Computed values

According to HSEsol, a thin (11$\bar{2}$0)-oriented layer of Au1 Ni1 Sb1 Sn1 (around 10 Å in thickness, indices relative to the ordered structure's axes, outermost Sn exchanged for In) has a workfunction of 4.66 eV. At the DFT-HSE06 level, the (001) As2 Hf1 Ni1 surface in Pnma (19.4-Å-thick slab) shows a workfunction of 4.84 eV. According to DFT-r2SCAN, a (001) film of Pd3AuSn (about 9 Å thick (on the ordered crystal's own axes), with Sb for the outermost Sn) has a workfunction of 4.93 eV. At the HISS level, the (101) surface of Nb4NiP in P4/mcc (3.8 Å film) shows a workfunction of 3.94 eV. According to DFT-HSE06, the (010) B1 Pt2 surface in Fddd (8.6-Å-thick slab) has a workfunction of 5.38 eV. At the vdW-DF3-opt2 level, the (311) surface of PtCu3 in Pm-3m (6.6 Å film) shows a workfunction of 5.13 eV. According to DFT-PBEsol, the (11-20) surface of Nb2CuCS2 in P3m1 (10.0 Å film) has a workfunction of 4.52 eV. At the DFT-PBEsol level, a thin (110)-oriented layer of Al2 Pd1 (approximately 15 Å thick, with Si on the outermost Al sites) shows a workfunction of 4.87 eV. At the DFT-r2SCAN level, a thin (11$\bar{2}$0)-oriented layer of Rh2 Sr1 Zn1 (around 11 Å in thickness, indices relative to the ordered structure's axes, outermost Rh exchanged for Co) shows a workfunction of 3.59 eV. According to HISS, the (100) surface of V5Ru2Fe in I4/mmm (4.1 Å film) has a workfunction of 4.53 eV. According to DFT-r2SCAN, the (110) Ni1 Ru4 Zr5 surface in P4/mmm (6.8-Å-thick slab) has a workfunction of 4.22 eV. At the DFT-r2SCAN level, the (010) Cs2 Ge3 Te5 surface in C2/m (8.7-Å-thick slab) shows a workfunction of 4.25 eV. According to DFT (LDA), the (100) Co1 Cu1 Ti6 surface in I4/mmm (8.4-Å-thick slab) has a workfunction of 3.54 eV. According to SCAN+rVV10, the (110) Cu4 Zn5 surface in I4/mmm (11.2-Å-thick slab) has a workfunction of 4.62 eV. At the DFT-PBEsol level, the (100) Ca1 Hf2 Ir2 surface in I4/mmm (6.6-Å-thick slab) shows a workfunction of 3.83 eV. According to optB88-vdW, a thin (10$\bar{1}$0)-oriented layer of La1 Ru1 Zn1 (around 12 Å in thickness, indices relative to the ordered structure's axes, outermost La exchanged for Y) has a workfunction of 3.33 eV. According to v2-sregTM, the (010) Ge1 Pt1 Zr1 surface in Pnma (7.9-Å-thick slab) has a workfunction of 4.42 eV. According to DFT-r2SCAN, the (11$\bar{2}$0) Rh4 Sc1 Zn1 Zr2 surface in R$\bar{3}$m (9.0-Å-thick slab) has a workfunction of 4.11 eV. According to DFT-r2SCAN, a thin (100)-oriented layer of Mn1 Pd8 V2 (around 13 Å in thickness, indices relative to the ordered structure's axes, outermost Pd exchanged for Au) (remark: doubtful) has a workfunction of 4.07 eV. At the DFT (LDA) level, the (010) Al1 Pt5 surface in Cmmm (11.7-Å-thick slab) shows a workfunction of 5.80 eV. At the DFT (LDA) level, a thin (10$\bar{1}$0)-oriented layer of Ga2 In1 Ni2 (around 11 Å in thickness, indices relative to the ordered structure's axes, outermost Ga exchanged for Al) shows a workfunction of 4.79 eV. At the DFT-HSE06 level, the (11$\bar{2}$0) Ag2 Ge2 La1 Sr1 surface in P$\bar{3}$m1 (4.5-Å-thick slab) shows a workfunction of 3.22 eV. At the DFT-HSE06 level, the (100) Ni1 Pd3 surface in I4/mmm (5.7-Å-thick slab) shows a workfunction of 4.79 eV. At the DFT-HSE06 level, the (001) Ni4 Rh5 surface in I4/mmm (3.6-Å-thick slab) (remark: doubtful) shows a workfunction of 4.46 eV.